formula  system  method  remark  result
Si  In_Si–Cr_i complex, charge +1, spin 2, about Cs symmetry, nucleus: Si with 3 Si at 2.34 to 2.36 Å, 1 In at 2.67 Å and 1 Cr at 2.71 Å, 2.71 Å from the atom with the most spin, mean of 2 alike  HSE06 hybrid DFT  the isotropic part lacks core polarization  principal ²⁹Si hyperfine value (smallest in size) 5.28 MHz; principal ²⁹Si hyperfine value (middle in size) 8.58 MHz; principal ²⁹Si hyperfine value (largest in size) 15.8 MHz
H-terminated Ge(001)-(2×1)  reaction GeH4(g) + H* → GeH3* + H2(g) (exchange with a surface group; the molecule's Ge atom gives one of its own H atoms to the leaving group, and takes the surface's) at a surface Sn atom next to Ge, 2.56 nm² simulation cell  rev-vdW-DF2//r2SCAN+rVV10  not checked against measurements  activation barrier (from the adsorbed state) 1.93 eV; transition-state energy (relative to the separated reactants) 1.75 eV; overall barrier (largest rise from any state to a later one, desorption included) 1.93 eV